W in No. 229, freestanding 1.12 nm thick membrane with (110) surface orientation, made, slab of 5 atomic layers, ordered F adlayer (7 atoms/nm²) on the top surface by r2SCAN meta-GGA → adsorbate height h_F measured from the film's topmost atom 1.59 Å, closest contact distance from adsorbed fluorine to any tungsten atom 2.13 Å
RuAl in Pm-3m, free-standing 1.12 nm thick (111) film, 13 atomic layers, both faces Al-terminated, with 6.5 F atoms/nm² adsorbed in an ordered layer on the top face by r2SCAN meta-GGA → adsorbate height h_F measured from the film's topmost atom 1.22 Å, closest contact distance from adsorbed fluorine to any aluminum atom 1.71 Å